DFT results

At the r2SCAN+D3(BJ) level, a sheet of kawazulite (Bi2SeTe2) (1L) shows an ionization energy of 5.63 eV.